At the rev-vdW-DF2 level, InAl3S4 in P63mc (+1% biaxial strain in the (0001) plane) shows an energy relative to the unstrained cell of 1.616 meV/atom and a mean in-plane stress, positive in tension of 1.183 GPa. At the rev-vdW-DF2 level, BaIn2O4 in I4/mmm (on the lattice of SrIn2O4) shows a hole mass (harmonic mean over directions) of 1.356 m_e, a shear modulus (Hill average) of 49.44 GPa, a Young's modulus (Hill average) of 133.5 GPa, an elastic constant C11 of 226.6 GPa and an elastic constant C12 of 77.15 GPa. According to SevenNet-l3i5 (machine-learned potential), Cl in C2/m (remark: doubtful: it includes the strain energy of another functional's geometry) has an energy relative to the P21/c structure of 7.50 meV/atom. At the r²SCAN level, Sr2ZrNi3Sb4 in P-4m2 (remark: without LO-TO splitting) shows a highest zone-center phonon frequency of 223 cm-1. At the LDA level, Co3AgCu3 in Imm2 shows a density of states within about 0.2 eV of the Fermi level of 0.941 states/eV per atom, a spin polarisation near the Fermi level of -62.78 % and a largest spin moment on one atom of 1.467 μB. At the HSE level, SnTe in Pnma (+1% [010] uniaxial strain, lateral dimensions fixed) shows a computed smallest direct gap of 0.949 eV. Experiment gives unstrained SnTe (rock-salt, Fm-3m) a band gap of 0.3 eV (0 K, direct). According to optB88-vdW, ScIrCoGe in F-43m (pressure: 20 GPa) has a density of states within about 0.2 eV of the Fermi level of 0.333 states/eV per atom, a mean Fermi velocity of 4.193 10⁵ m/s, a spin polarisation near the Fermi level of 75.82 % and a largest spin moment on one atom of 0.885 μB. According to optB88-vdW, F in I4/mmm has a density of states within about 0.2 eV of the Fermi level of 0.586 states/eV per atom and a mean Fermi velocity of 6.434 10⁵ m/s. At the HISS+SOC level, La4PdAg3 in Pmm2 (biaxially strained by +0.75% in the (001) plane) shows a density of states within about 0.2 eV of the Fermi level of 0.715 states/eV per atom, an energy relative to the unstrained cell of 0.533 meV/atom and a mean in-plane stress, positive in tension of 0.364 GPa. At the PET-OMAD-S (machine-learned potential) level, NbPtAl in P-62m shows a lowest optical phonon at the zone centre (negative if imaginary) of 76.11 cm⁻¹. According to OFR2, CrPt6Pb in P4/mmm has a net magnetic moment of 0.37 μB/atom. At the HSE level, La3Sn4Ge2 in C2/m (fixed La3Al4Ge2 cell) shows a computed band gap of 0.00 eV.